When Mn3TeO6 (R-3) is calculated with TASK, the 589 nm reflectivity is 10.00 %, the index of refraction at 589 nm is 1.925, the absorption index k at 589 nm is 0.018, the index of refraction at 193 nm is 2.053 and the absorption index k at 193 nm is 0.310.

When LiNbRuPb (F-43m) is calculated with PET-OMat-S+D3(BJ) (machine-learned potential), the bulk modulus is 156 GPa.

When Mg2TaN3 (C2/c) (+0.75% uniaxial strain along [010]) is calculated with DD-RSH-CAM, the theoretical band gap is 3.1 eV.

We ran MACE-MPA-0 (machine-learned potential) on tetragonal Fe4PdAl5 (No. 123) and found that its second-order elastic constant C44 is 122.1 GPa, its Voigt-Reuss-Hill Poisson ratio ν_VRH is 0.256, its aggregate compressional wave velocity V_P is 6.404 km s⁻¹, its shear sound speed (polycrystalline) is 3.670 km s⁻¹ and its Debye characteristic temperature from elastic data is 527.4 K.

When rhombohedral ordered Sn0.75Ge0.25Se (No. 160) (+0.5% [0001] uniaxial strain) is calculated with r2SCAN, the unit-cell edge length a is 8.391 Å, the lattice parameter c is 10.68 Å, the mass density is 5.694 g cm⁻³, the average distance from each atom to its closest neighbor is 2.727 Å, the shortest Ge nearest-neighbour distance is 2.613 Å and the longest Ge–neighbour distance in the first coordination sphere is 2.613 Å.

We ran PBE0@PBE on rhombohedral LaSn2NbO6 (No. 148) and found that its theoretical min. direct gap is 4.555 eV.

When GdLuO3 (P63/mmc) (on the lattice of GdScO3) is calculated with HSE06, the net magnetic moment μ is 1.4 μ_B/atom.

We ran PBEsol on CrNi2 (Pnma) and found that its density of states N(E) averaged over approximately E_F ± 0.4 eV is 1.258 states/eV per atom, its Hill-averaged shear modulus G_H is 100.8 GPa, its polycrystalline Young's modulus (Hill) is 267.5 GPa, its Voigt-Reuss-Hill Poisson ratio ν_VRH is 0.327, its aggregate compressional wave velocity V_P is 6.641 km s⁻¹ and its shear sound speed (polycrystalline) is 3.364 km s⁻¹.

When CaCu3O4 (Cmmm) is calculated with r2SCAN (remark: doubtful), the net magnetic moment μ is 0.1 μ_B/atom.

We ran PBEsol on tetragonal Ca5PdAg4 (No. 123) and found that its lowest optical phonon frequency at Γ (imaginary shown as negative) is 37.26 cm⁻¹.

When tetragonal MgCoSn (No. 129) is calculated with PBEsol, the theoretical band gap is 0.0 eV.

When rhombohedral Ta2Mo5 (No. 166) (biaxial ε_∥ = -2%, (10-10) plane) is calculated with r2SCAN, the volume is 16 Å^3/atom.

We ran optB88-vdW on FeGa2 (P4/mmm) (remark: not the ground state; doubtful) and found that its density of states N(E) averaged over approximately E_F ± 0.2 eV is 0.698 states/eV per atom and its avg. Fermi velocity v_F is 4.080 10⁵ m/s.

When hexagonal Ti4CdSiC2 (No. 187) is calculated with HSE06, the lowest optical phonon frequency at Γ (imaginary shown as negative) is 79.97 cm⁻¹.

When trigonal NbSi2O6 (No. 162) (+0.75% [0001] uniaxial strain) is calculated with PET-MAD-S 1.6 (machine-learned potential), the volume is 9 Å^3/atom.

We ran RS-DDH on CsBe4As3 (P4/mmm) and found that its theoretical band gap is 1.1 eV.